Calculated properties

1. hexagonal ZrLa3Sb5 (space group P63/mcm, No. 193): r2SCAN+rVV10 rms vibrational amplitude of lanthanum in the c direction at 298 K 0.086 Å, La RMS displacement ⊥ c at 298 K 0.092 Å, rms vibrational amplitude of zirconium in the c direction at 298 K 0.077 Å, Zr RMS displacement ⊥ c at 298 K 0.080 Å, rms vibrational amplitude of antimony in the c direction at 298 K 0.091 Å, Sb RMS displacement ⊥ c at 298 K 0.087 Å
2. Ca2MgAs2 (space group Cmc21): r2SCAN+rVV10 rms displacement u_rms of Ca along [100] at T = 298 K 0.099 Å, root-mean-square displacement of calcium atoms along b at 298 K 0.109 Å, rms vibrational amplitude of calcium in the c direction at 298 K 0.115 Å, rms displacement u_rms of Mg along [100] at T = 298 K 0.090 Å, root-mean-square displacement of magnesium atoms along b at 298 K 0.099 Å, rms vibrational amplitude of magnesium in the c direction at 298 K 0.109 Å
3. Cs3GdSb2O6 (space group P-3m1): r2SCAN meta-GGA rms vibrational amplitude of oxygen in the c direction at 298 K 0.140 Å, O RMS displacement ⊥ c at 298 K 0.104 Å
4. trigonal Ba3Se2S (space group P-3m1, No. 164): r2SCAN+rVV10 rms vibrational amplitude of barium in the c direction at 298 K 0.101 Å, Ba RMS displacement ⊥ c at 298 K 0.099 Å, rms vibrational amplitude of selenium in the c direction at 298 K 0.104 Å, Se RMS displacement ⊥ c at 298 K 0.103 Å, rms vibrational amplitude of sulfur in the c direction at 298 K 0.107 Å, S RMS displacement ⊥ c at 298 K 0.104 Å
5. orthorhombic CoLi2SiO4 (space group Pna21, No. 33): r2SCAN+U rms displacement u_rms of Si along [100] at T = 298 K 0.067 Å, root-mean-square displacement of silicon atoms along b at 298 K 0.070 Å, rms vibrational amplitude of silicon in the c direction at 298 K 0.069 Å, rms displacement u_rms of O along [100] at T = 298 K 0.083 Å, root-mean-square displacement of oxygen atoms along b at 298 K 0.083 Å, rms vibrational amplitude of oxygen in the c direction at 298 K 0.084 Å
6. orthorhombic BiY3O7 (space group Cmcm, No. 63): r2SCAN meta-GGA rms displacement u_rms of Y along [100] at T = 298 K 0.075 Å, root-mean-square displacement of yttrium atoms along b at 298 K 0.069 Å, rms vibrational amplitude of yttrium in the c direction at 298 K 0.069 Å, rms displacement u_rms of Bi along [100] at T = 298 K 0.056 Å, root-mean-square displacement of bismuth atoms along b at 298 K 0.053 Å, rms vibrational amplitude of bismuth in the c direction at 298 K 0.053 Å
7. La4Ni3O8 (space group I4/mmm): r2SCAN+U rms vibrational amplitude of lanthanum in the c direction at 298 K 0.069 Å, La RMS displacement ⊥ c at 298 K 0.074 Å, rms vibrational amplitude of nickel in the c direction at 298 K 0.123 Å, Ni RMS displacement ⊥ c at 298 K 0.063 Å, rms vibrational amplitude of oxygen in the c direction at 298 K 0.099 Å, O RMS displacement ⊥ c at 298 K 0.079 Å
8. tetragonal RuMgSbO6 (space group P42nm, No. 102): r2SCAN meta-GGA rms vibrational amplitude of oxygen in the c direction at 298 K 0.064 Å, O RMS displacement ⊥ c at 298 K 0.077 Å
9. rhombohedral ZnN2O6 (space group R-3, No. 148): r2SCAN meta-GGA rms vibrational amplitude of zinc in the c direction at 298 K 0.110 Å, Zn RMS displacement ⊥ c at 298 K 0.112 Å, rms vibrational amplitude of nitrogen in the c direction at 298 K 0.102 Å, N RMS displacement ⊥ c at 298 K 0.105 Å, rms vibrational amplitude of oxygen in the c direction at 298 K 0.132 Å, O RMS displacement ⊥ c at 298 K 0.125 Å
10. monoclinic NaTiO5As (space group P21/c, No. 14): r2SCAN meta-GGA rms displacement u_rms of Na along [100] at T = 298 K 0.129 Å, root-mean-square displacement of sodium atoms along b at 298 K 0.094 Å, rms vibrational amplitude of sodium in the c direction at 298 K 0.177 Å, rms displacement u_rms of Ti along [100] at T = 298 K 0.075 Å, root-mean-square displacement of titanium atoms along b at 298 K 0.072 Å, rms vibrational amplitude of titanium in the c direction at 298 K 0.065 Å
11. wurtzite CdO: r2SCAN meta-GGA rms vibrational amplitude of cadmium in the c direction at 298 K 0.133 Å, Cd RMS displacement ⊥ c at 298 K 0.115 Å, rms vibrational amplitude of oxygen in the c direction at 298 K 0.132 Å, O RMS displacement ⊥ c at 298 K 0.113 Å
12. monoclinic Cu2Y2O5 (space group C2/m, No. 12): r2SCAN meta-GGA rms displacement u_rms of O along [100] at T = 298 K 0.116 Å, root-mean-square displacement of oxygen atoms along b at 298 K 0.089 Å, rms vibrational amplitude of oxygen in the c direction at 298 K 0.100 Å
13. rhombohedral PdFeSr2O6 (space group R-3, No. 148): r2SCAN+U rms vibrational amplitude of strontium in the c direction at 298 K 0.088 Å, Sr RMS displacement ⊥ c at 298 K 0.088 Å, rms vibrational amplitude of iron in the c direction at 298 K 0.067 Å, Fe RMS displacement ⊥ c at 298 K 0.067 Å, rms vibrational amplitude of palladium in the c direction at 298 K 0.059 Å, Pd RMS displacement ⊥ c at 298 K 0.057 Å
14. Ca4TiN4 (space group P-1): r2SCAN meta-GGA rms displacement u_rms of N along [100] at T = 298 K 0.087 Å, root-mean-square displacement of nitrogen atoms along b at 298 K 0.084 Å, rms vibrational amplitude of nitrogen in the c direction at 298 K 0.086 Å
15. MgZnSeS (space group R3m): r2SCAN meta-GGA rms vibrational amplitude of magnesium in the c direction at 298 K 0.114 Å, Mg RMS displacement ⊥ c at 298 K 0.112 Å, rms vibrational amplitude of zinc in the c direction at 298 K 0.113 Å, Zn RMS displacement ⊥ c at 298 K 0.115 Å, rms vibrational amplitude of selenium in the c direction at 298 K 0.101 Å, Se RMS displacement ⊥ c at 298 K 0.100 Å
16. trigonal BaNiP2O8 (space group P-3, No. 147): r2SCAN+U rms vibrational amplitude of barium in the c direction at 298 K 0.097 Å, Ba RMS displacement ⊥ c at 298 K 0.086 Å, rms vibrational amplitude of nickel in the c direction at 298 K 0.066 Å, Ni RMS displacement ⊥ c at 298 K 0.054 Å, rms vibrational amplitude of phosphorus in the c direction at 298 K 0.070 Å, P RMS displacement ⊥ c at 298 K 0.061 Å